{"compound": "Si-I", "system": "S_Si-Pt_Si complex, in its lowest form at each charge", "method": "HSE06", "remark": "the spin is unsure", "donor level (1+/0) above E_v [eV]": 0.70, "pressure coefficient of the energy separation from the VBM up to the (+1/0) level [meV/GPa]": -3, "pressure coefficient of E_C − ε(+1/0) [meV/GPa]": -15}
{"compound": "NO on S's site in free-standing monolayer 1T-SnS2", "method": "r2SCAN+rVV10 + spin-orbit coupling", "remark": "the same atoms are lower as another defect; such values missed their lab check", "donor level (1+/0) above E_v [eV]": 0.21, "donor level (1+/0) below E_c [eV]": 1.75, "position of the +1/0 defect transition level relative to E_vac [eV]": -6.90}
{"compound": "Al7BN8", "space_group": "Cm, monoclinic", "system": "Ar_i, an ordered alloy", "method": "r2SCAN with HSE06 band edges", "remark": "the carriers may be the host's own; a lower state may be missing; the guest may have taken a host atom's site; a charge may not be stable; an unsure finite-size correction; the host's gap may be too narrow", "transition level (4+/3+) above E_v [eV]": 0.11, "transition level (4+/3+) below E_c [eV]": 4.98}
{"compound": "trigonal YOF", "system": "Sc_Y", "method": "HSE06", "remark": "less sure for a partly filled d or f shell; a charge may not be stable; the carriers may be the host's own; the host's gap may be too narrow", "acceptor level (0/1−) above E_v [eV]": 6.21, "acceptor level (0/1−) below E_c [eV]": 0.43, "double acceptor level (1−/2−) above E_v [eV]": 6.22, "double acceptor level (1−/2−) below E_c [eV]": 0.42}